First-principles data

crystal  symmetry  case  theory  remark  result
gaseous ZnS⁺  -  doublet, cation of: zinc monosulfide  ωB97X-D3(BJ)  -  Zn Hirshfeld charge 0.92 e; S Hirshfeld charge 0.08 e; Hirshfeld atomic spin population of zinc 0.04; Hirshfeld atomic spin population of sulfur 0.96
F diffusing outward at the Al(111) surface  -  F_sub → F_ads at 2.0 atoms nm⁻², minimum-energy sites, subsurface site taken within the first 2.15 Å  rev-vdW-DF2 + harmonic transition-state theory  not checked against measurements  log10 of the rate coefficient in 1/s at 200 °C 9.3; log10 of the rate coefficient in 1/s at 300 °C 9.9; log10 of the rate coefficient in 1/s at 400 °C 10.3
S vacancy in free-standing puckered monolayer GeS  -  -  dielectric-dependent range-separated hybrid r²SCAN  the defect holds the carrier little better than the perfect sheet does; an unsure charge correction; a charge is only barely stable; such values missed their lab check  (-1/-2) thermodynamic transition level above the valence band edge 3.15 eV; (-1/-2) thermodynamic transition level below the conduction band edge 0.31 eV; ε(-1/-2) − E<sub>vac</sub> -3.00 eV
ScAl7N8  Cm  Fe on Al's site, an ordered alloy, on the 2a site with 4 N neighbours at a mean 1.91 Å  DD-RSH-CAM  this method missed its lab check  minimum stable charge state -1 e
wurtzite GaN  P63mc  Mo on Ga's site, net spin 0 μB at charge +3 and 1 μB at charge +2  DFT (r2SCAN)  -  offset ΔQ of the potential energy curve minima for charge states +3 and +2 1.18 amu^½ Å; largest single-atom relaxation between charge states +3 and +2 0.07 angstrom
dissociation of gas-phase CF<sub>2</sub>BrCF<sub>2</sub>Br on electron capture into neutral Br and a loose fragment complex of overall formula CF<sub>2</sub>BrCF<sub>2</sub>⁻  -  parent molecule: 1,2-dibromotetrafluoroethane  CCSD(T)//ωB97X-D3(BJ)  not checked against measurements  thermochemical threshold E<sub>th</sub>(0 K) 0.02 eV
bare W(110)  -  (tert-butylimido)tris(dimethylamido)tantalum adsorbed on a full inhibitor layer of (dimethylamino)trimethylsilane (bound by SiMe3(NMe2) → SiC5H14N* + ½ H2; 2.0 per nm²), less one molecule per cell,, 1.48 nm² cell, gas at 10 Pa  transition-state theory on optB88-vdW//r²SCAN+rVV10  not checked against measurements; with estimated vibrations  log10(θ) at adsorption-desorption equilibrium for the intact molecule, 250 °C, reactions ignored -1.7
ZrSi2-type hafnium digermanide  -  unit cell chosen so that c < a < b  r²SCAN + Boltzmann transport with electron-phonon scattering  this method missed its lab check  phonon-limited electrical resistivity along a at 295 K 20.1 uOhm cm; ρ<sub>ph</sub> along the b axis at 295 K 63.9 uOhm cm; ρ<sub>c</sub>(295 K), phonon-limited 19.2 uOhm cm; resistivity due to phonon scattering at T = 295 K (1/σ<sub>avg</sub>, with σ averaged over directions) 25.5 uOhm cm; EMFP at 295 K (ρλ product / phonon-limited resistivity) 8.37 nm
I atom transfer from adsorbed AlBrI to the Al-terminated Al<sub>3</sub>Ti(110) surface, leaving AlBr*  -  -  rev-vdW-DF2  this method puts whole depositions too far uphill  reaction energy at infinite separation of the adsorbed species 0.28 eV
a-InGaZnO<sub>4</sub> (cooling rate 3 K/ps)  -  O atom (bonded to 2 In and 1 Ga; 3.29 Å from the defect) at interstitial H (charge -1; as a hydroxyl; nearest metals Ga at 2.3 Å, Ga at 2.5 Å, In at 2.7 Å, In at 2.9 Å and Ga at 2.9 Å)  HSE06 on r²SCAN geometries  such values missed their lab check; a learned potential made the glass; it may ionize in a larger cell; metals trap two of the electrons, and in HSE06 such forms are almost never as stable as charge +1; includes a lasting rearrangement of the glass  ¹⁷O quadrupole coupling C_Q (eQV_zz/h) 4.99 MHz
YAG (Y3Al5O12)  Ia-3d  interstitial C  hybrid DFT (HSE06)  a lower state may be missing; the host's gap may be too narrow; this method missed its lab check  acceptor ionization energy (0/-1) 4.28 eV; (0/-1) thermodynamic transition level below the conduction band edge 2.02 eV; (-1/-2) thermodynamic transition level above the valence band edge 4.78 eV; (-1/-2) thermodynamic transition level below the conduction band edge 1.51 eV
Co + I system (two neutral atoms in free space)  -  lowest state found, referenced to the free atoms  scalar-relativistic LDA  not checked against measurements  potential energy of interaction with the atoms 2.2 Å apart -3.712 eV
gas-phase dissociative electron attachment e⁻ + Zn(allyl)2 → Zn(allyl) + allyl⁻  -  -  r²SCAN-D4//ωB97X-D3(BJ)  not checked against measurements  thermochemical threshold E<sub>th</sub>(0 K) 1.72 eV
h-BN-like Al<sub>0.83</sub>Sc<sub>0.17</sub>N with 12.5% In substitution on the cation sublattice, layers constrained to be planar  -  cell and ions relaxed to zero stress, single Al<sub>34</sub>Sc<sub>8</sub>In<sub>6</sub>N<sub>48</sub> SQS cell  HSE06 on r²SCAN+rVV10 geometries  not checked against measurements  E − E<sub>wz</sub> 194.9 meV per formula unit
intrinsic (111) fault in a sphalerite-structure Ga<sub>0.833</sub>In<sub>0.167</sub>As random alloy  -  segregation not included  PBEsol on r²SCAN geometries  the same calculation in r2SCAN missed its lab check  specific fault energy 42.8 mJ/m²
amorphous In2O3  -  O atom (bonded to 4 In at 2.14 to 2.23 Å) (the lower in coupling of 2 such), defect-free, quenched sample 3  r²SCAN with semicore states  such values missed their lab check; a learned potential made the glass  ¹⁷O quadrupole coupling C_Q (eQV_zz/h) -1.77 MHz
a free-standing (-101) film of 8 cation layers cut from monoclinic (P21/c) HfO2  -  at +1.5% biaxial strain, bare  r²SCAN+rVV10  not checked against measurements  separation of cation layers 1 and 2 (layer 1 outermost, mean of the two faces) 1.684 angstrom; separation of cation layers 2 and 3 (layer 1 outermost, mean of the two faces) 1.823 angstrom; separation of cation layers 3 and 4 (layer 1 outermost, mean of the two faces) 1.968 angstrom; separation of cation layers 4 and 5 (layer 1 outermost, mean of the two faces) 1.857 angstrom
O_i in a-In-Zn-O (In:Zn = 1:1)  -  site average  hybrid DFT (HSE06)  a learned potential made the glass; not checked against measurements, and a related check on crystals missed  (0/-2) thermodynamic transition level above the valence band edge 1.41 eV
O2 adsorbed on Ru(0001) precovered with 0.6 cymene per nm²  -  1.59 nm² cell, cymene: p-cymene  rev-vdW-DF2  an adsorbed state may be short-lived  total net Bader charge summed over the adsorbate atoms -0.84 e; Δφ on adsorption 0.17 eV; highest harmonic vibrational frequency of the adsorbate 632 cm^-1
Si(111), with one Br on each top Si atom  -  etch step (*Si)3SiBr + HBr(g) → (*Si)2SiBr2 + *SiH (HBr breaking the Si-Si back bond), 1.15 nm² cell  r²SCAN+rVV10  this method missed its lab check on barriers; a lower path may exist  intrinsic activation energy (relative to the adsorbed reactant) 4.02 eV; energy of the TS referenced to the separated reactants 3.83 eV; activation energy of the reverse reaction 1.41 eV; max_(i<j) (E<sub>j</sub> − E<sub>i</sub>) along the reaction path 4.02 eV
Cu  Fm-3m  -  LAK  not checked against measurements  Sharvin conductance per unit area through the (001) plane 1.10 ×10¹⁵ S/m²; Sharvin conductance per unit area through the (110) plane 1.17 ×10¹⁵ S/m²; Sharvin conductance per unit area through the (111) plane 1.11 ×10¹⁵ S/m²; direction-averaged specific Sharvin conductance 1.14 ×10¹⁵ S/m²
reaction TaClBr<sub>3</sub>(g) + e⁻ → TaClBr<sub>2</sub>⁻(g) + Br(g)  -  -  B2GP-PLYP-D3(BJ)//ωB97X-D3(BJ)  not checked against measurements  thermochemical threshold E<sub>th</sub>(0 K) 2.44 eV
Pd adatom on free-standing tetravacancy graphene (missing one C and its 3 nearest neighbours)  -  -  r²SCAN+rVV10  not checked against measurements; the atom falls into the opening, which then holds it; a hop in from further out wasn't calculated; leaving the opening costs more  out-of-plane migration barrier through the layer from the landing site 0.00 eV
NiAs-type niobium(II) sulfide  No. 194  structure optimized with r2SCAN  HSE06 + Boltzmann transport with a constant mean free path  not checked against measurements; the lattice has imaginary phonons at 295 K in one or more functionals  three-axis-averaged transverse orbital Δρ/ρ(0) at Bℓ = 100 T nm (ℓ the mean free path) 1.3 %; three-axis-averaged transverse orbital Δρ/ρ(0) at Bℓ = 1000 T nm (ℓ the mean free path) 29 %; orbital LMR at B × MFP = 100 T nm (mean of three axes) 0.43 %; orbital LMR at B × MFP = 1000 T nm (mean of three axes) 13 %
hydroxyl-terminated hexagonal La<sub>2</sub>O<sub>3</sub>(0001) with a surface OH density of 10.0 nm⁻²  -  reaction O-H* + Hf(NEtMe)4 → O-Hf(NEtMe)3* + HNEtMe (first ligand exchange), 1.20 nm² slab cell  r²SCAN+rVV10  this method missed its lab check on barriers; crowded by its periodic images  activation barrier from the adsorbed state 0.28 eV; apparent barrier referenced to separated reactants -1.69 eV; barrier for the back reaction of the adsorbed products 1.11 eV
gaseous In(SiH3)Cl2  -  -  ωB97X-D3(BJ)  -  μ 3.86 D
stack of MoS2, WS2 and WS2 (bottom to top) in AbA BaB CbC stacking  -  registry given bottom first, anions in caps, strained to a shared lattice constant a  r²SCAN+rVV10  not checked against measurements  interlayer charge transfer (electrons moving from layer 1 up to layer 2) -0.98 ×10¹² cm⁻²; interlayer charge transfer (electrons moving from layer 2 up to layer 3) -1.61 ×10¹² cm⁻²
neutral Os atom interacting with a second neutral Os atom in vacuum  -  lowest state found, referenced to the free atoms  scalar-relativistic LDA  not checked against measurements; lacks spin-orbit coupling, which matters here  potential energy of interaction with the atoms 1.1 Å apart 170.7 eV; potential energy of interaction with the atoms 1.2 Å apart 100.5 eV; potential energy of interaction with the atoms 1.3 Å apart 57.37 eV; potential energy of interaction with the atoms 1.4 Å apart 30.73 eV; potential energy of interaction with the atoms 1.5 Å apart 14.49 eV; potential energy of interaction with the atoms 1.6 Å apart 4.712 eV
HfBr<sub>4</sub> adsorbed on the clean RuO<sub>2</sub>(110) surface  -  molecular adsorption, coverage 0.85 nm⁻²  rev-vdW-DF2  the same calculation in r2SCAN+rVV10 missed its lab check; partly dissociated, with a bond stretched by over 18%; at best metastable, as a reacted form is lower in r2SCAN+rVV10  adsorption energy (negative if bound) -3.20 eV
R3m InGaZnO<sub>4</sub> with 6.25% of the O atoms replaced by S (3.1×10²¹ cm⁻³)  -  crystal with Ga and Zn in separate layers, periodic array of neutral dopants, site beside 1 Ga and 3 Zn, at the undoped r2SCAN lattice, site symmetry 3m, no spin-orbit coupling  HSE06 on r²SCAN geometries  not checked against measurements; another form is close in energy, and other methods may prefer it  conduction-band velocity normalised to the undoped value, after correction for supercell folding, at the energy to which one electron per dopant would fill the band 1; unfolded CB spectral weight at E<sub>F</sub> assuming 1 e⁻ per dopant 92 %; site-projected CB weight on S (at the filling level for 1 electron/dopant) 2.5 %; conduction-band character from the original atom on the dopant site before substitution, at the one-electron-per-dopant Fermi level 2.5 %
O vacancy near the interface of monoclinic HfO<sub>2</sub>(001) on amorphous SiO<sub>2</sub>  -  a-SiO<sub>2</sub> side, 4.6 Å from interface 2, site with 2 Si nearest neighbors  TASK  one site in one model; a metastable level in HSE06; not converged with the cell's size; the same calculation in HSE06 missed its lab check  CTL (+2/+1) relative to the m-HfO<sub>2</sub> VBM 2.33 eV
MoZrP  No. 189  structure optimized with r2SCAN  LAK + Boltzmann transport with a constant mean free path  the same calculation in r2SCAN missed its lab check; the mean Hall coefficient's sign depends on the scattering that is assumed; so anisotropic that a polycrystal's value can lie far from the mean  ordinary Hall coefficient R<sub>0</sub> at 295 K in a weak field parallel to a (negative for electron-like carriers) 4.43 ×10⁻¹⁰ m³/C; ordinary weak-field Hall coefficient at 295 K with the field along the c axis (negative for electron-like carriers) -6.18 ×10⁻¹⁰ m³/C; low-field ordinary Hall constant at 295 K, averaged over field directions (positive if hole-like) 0.896 ×10⁻¹⁰ m³/C